TaB2 (P6/mmm), Cr on Ta's site | optB86b-vdW on r²SCAN geometries (remark: not checked against measurements) | Cr impurity formation energy, referenced to bulk Cr and bulk Ta: 0.94 eV
amorphous SiO2 with 4.1 OH/nm², band of the O-H stretch of hydrogen-bonded OH bonded to Hf (one mode per cell) at the reacting site before the step O-H* + O-Hf(OH)3* → (O)2Hf(OH)2* + H2O (earlier: HfCl4 binds at O-H and loses Cl as HCl, then H2O replaces the grafted group's Cl with OH, releasing HCl (three times)), 1.5 nm² supercell | PBEsol (remark: not checked against measurements; one small patch, and a learned potential made the glass) | IR intensity per cell from the dynamic dipole normal to the surface: 97 km/mol
hydrogen-terminated Si(001)-2×1 surface, reaction GeH3SiH3(g) + H* → GeH3* + SiH4(g) (exchange with a surface group; the molecule's Ge atom gives one of its own H atoms to the leaving group, and takes the surface's) at a surface Ge atom next to Si, 2.36 nm² surface cell | rev-vdW-DF2//r²SCAN+rVV10 (remark: not checked against measurements) | barrier height ΔE‡ referenced to the adsorbed reactant state: 1.42 eV | transition-state energy relative to the separated reactants: 1.05 eV | E(TS) − E(adsorbed products): 1.73 eV | overall activation energy (maximum energy increase from any state to any later state, including desorption): 1.42 eV
monoclinic hafnium oxide (P21/c), niobium–vacancy complex (Nb_Hf–V_O), charge -3, spin 1, on the O site with 3 Hf at a mean 2.08 Å, about C1 symmetry, nucleus: Hf with 6 O at 2.11 to 2.46 Å and 1 Nb at 2.78 Å, 2.78 Å from the atom with the most spin | r²SCAN on HSE06 geometries (remark: the ground state is unsure) | net spin within the atom's Voronoi cell: 0.076 electrons
diffusion of the Al vacancy along the coincidence interface of RuAl(110) with N-terminated TiN(111), 13:21 coincidence cell, rotation angle 11.3°, TiN strained by 1.7% and -1.2% | r²SCAN (remark: this method missed its lab check; an idealized interface; not relaxed in its magnetic state) | segregation energy referenced to the identical defect in bulk RuAl (negative values favor segregation): -2.05 eV
the reaction Rh(C2H4)2(acac)* + H* → Rh(C2H4)2* + Hacac* on Rh(111) precovered with 10.2 H per nm², 1.57 nm² cell, Hacac: acetylacetone (enol), acac: acetylacetonate | harmonic transition-state theory on r²SCAN+rVV10//rev-vdW-DF2 (remark: the same calculation in rev-vdW-DF2 missed its lab check on clean surfaces' barriers; only an estimate, as no saddle converged; the slab's lower magnetic state isn't used; may be too fast, as any rise to the separated fragments isn't counted) | base-10 logarithm of the per-site forward rate constant in s⁻¹ at 200 °C and unit coverages: 0.9 | base-10 logarithm of the per-site forward rate constant in s⁻¹ at 300 °C and unit coverages: 3.5 | base-10 logarithm of the per-site forward rate constant in s⁻¹ at 400 °C and unit coverages: 5.3
B1 magnesium oxide, substitutional gold on the magnesium site (Au_Mg), charge 0, spin 1/2, about D4h symmetry, nucleus: Au with 6 O at 2.19 to 2.37 Å, part of the defect and with the most spin | DD-PBE0 on HSE06 geometries (remark: transition-metal guests' couplings missed their lab check; the orbital term is left out, and may be large) | ¹⁹⁷Au Fermi contact term a_iso: -211 MHz | axial hyperfine constant b of the ¹⁹⁷Au nucleus (where A∥ = a + 2b): -25.6 MHz
HfNF3* → HfF3* + N* on the Hf/N-terminated HfN(100) surface | harmonic transition-state theory on RPBE//rev-vdW-DF2 (remark: the saddle has no imaginary mode on a rigid slab) | log10(kf/s⁻¹) at 200 °C: -18.0 | log10(kf/s⁻¹) at 300 °C: -12.5 | log10(kf/s⁻¹) at 400 °C: -8.6 | base-10 logarithm of the per-site reverse rate constant in s⁻¹ at 300 °C and unit coverages: 7.7
AlN(10-10) slab with a single H adsorbed on every top-layer N and a single NH2 on every top-layer Al, band of the antisymmetric Si-C stretch of CH3 bonded to Si (mixed with the rock of CH3 bonded to Si; 2 modes per cell) at the reacting site after the step N-H* + SiMe3(NMe2) → N-SiMe3* + HNMe2, 0.9 nm² supercell | r²SCAN+rVV10 (remark: the product may have lower forms) | mean length of the bonds involved in the stretch: 1.876 Å | Cartesian IFC between the bonded atoms in the bond direction: 14.2 eV/Å² | relative contribution of the named vibration to the band: 55 %
hafnium carbide (Fm-3m), substitutional iron on the carbon site (Fe_C) | r²SCAN (remark: not checked against measurements) | defect formation energy of dissolved Fe, carbon chemical potential from diamond, Fe from its bulk: 5.91 eV
cubic aluminum arsenide, silicon–vacancy complex (Si_Al–V_Al), lowest-energy configuration for each charge state | HSE06 (remark: not checked against measurements) | relaxation volume in charge state -1 with the Fermi level at the valence band maximum: -15.0 Å³ | trace of the relaxation volume tensor for q = -1, EF at the CBM: -11.5 Å³ | biaxial strain coefficient of the defect formation energy ((001) plane, tensile positive), lowest value over all orientations, charge state -1, Fermi energy at the valence-band edge: 63 meV/% | upper bound over defect orientations of the formation energy change per unit tensile biaxial strain in the (001) plane, charge -1, Fermi level at VBM: 85 meV/% | strain derivative of the defect formation energy for uniaxial stress along [110] (tensile strain positive), charge state -1, EF at the VBM, minimum over defect orientations: 8 meV/% | maximum strain derivative of the defect formation energy over orientations, uniaxial tension along [110], charge state -1, Fermi level at the VBM: 62 meV/%
niobium trialuminide (I4/mmm), nickel diffusing by the vacancy mechanism, occupying the Al lattice site, associated with a missing Al atom | r²SCAN | QB(Ni, TS) from Bader charge analysis: -1.05 e | m_Ni at the TS: 0.82 μ_B | relaxation volume at the saddle point: -2.2 Å³ | d_min(Ni-Al) at the TS: 2.37 Å | d_min(Ni-Nb) at the TS: 2.57 Å
breaking of the germanium–germanium bond in GeH(GeH3)(OH)-GeH3 (a molecular model of germanium) by the OH⁻ anion with the N(CH3)4⁺ cation in water, 3 extra explicit H2O, [preassociated etchant] = 1 M, associative mechanism | PBE0-D3(BJ)/SMD//B3LYP-D4 (remark: this method missed its lab check; the vibrations don't confirm a saddle) | free energy of the Ge–Ge cleavage transition state TS2 at 25 °C relative to the reactants at infinite separation: 66.0 kJ/mol
addition CrO2Cl2(g) + BCl3(g) → CrO(BCl2O)Cl3(g) | transition-state theory with Eckart tunneling on r²SCAN-D4//ωB97X-D3(BJ) (remark: not checked against measurements; part of the path wasn't followed, so the barrier may be higher; may be far slower at low pressure) | common logarithm of the high-pressure limiting rate coefficient in cm³ molecule⁻¹ s⁻¹ at 100 °C: -21.3 | common logarithm of the high-pressure limiting rate coefficient in cm³ molecule⁻¹ s⁻¹ at 200 °C: -20.0 | common logarithm of the high-pressure limiting rate coefficient in cm³ molecule⁻¹ s⁻¹ at 300 °C: -19.1 | common logarithm of the high-pressure limiting rate coefficient in cm³ molecule⁻¹ s⁻¹ at 400 °C: -18.5
bulk InP (F-43m) in which Sn substitutes for 6.25% of the P (N_Sn = 1.2×10²¹ cm⁻³), regular array of uncharged dopant atoms, r2SCAN+rVV10-optimized cell of the undoped host, spin-orbit effects omitted | r²SCAN (remark: not checked against measurements; its carriers are neither clearly free nor bound; the valence band edge is ill-defined) | doping-induced shift of the lowest VBM-derived level: -0.496 eV | spectral weight carried by the lowest component of the split valence band maximum: 28 % | energy of the second-lowest VBM-derived level in the doped crystal relative to the undoped VBM: 0.422 eV | VBM spectral weight (second split component from the bottom): 69 %
gaseous Ru(CO)(tBu-dad), name: carbonyl(1,4-di-tert-butyl-1,4-diazabutadiene)ruthenium | binary-encounter-Bethe (BEB) theory on G0W0 levels//ωB97X-D3(BJ) (remark: not checked against measurements; a ground state's spin is unsure) | total electron-impact ionization cross section at 50 eV: 42.2 Å² | total electron-impact ionization cross section at 70 eV: 44.4 Å² | total electron-impact ionization cross section at 100 eV: 43.1 Å² | total electron-impact ionization cross section at 200 eV: 34.2 Å² | total electron-impact ionization cross section at 500 eV: 20.1 Å² | total electron-impact ionization cross section at 1000 eV: 12.2 Å²